Simulation summary

LDA gives HfSnGe2Si4O16 (space group C2) (remark: doubtful: it includes the strain energy of another functional's geometry) a ΔH_mix relative to SnGeSi2O8 (C2) and HfGeSi2O8 (C2) of -0.868 meV per atom.